When Mo3NaSe3 (P63/m, hexagonal) (under biaxial strain of -1% in the (11-20) plane) is calculated with GGA-PBE, the energy relative to the unstrained structure is 2.069 meV/atom and the direction-averaged in-plane stress σ_ip (positive for tension) is -1.438 GPa.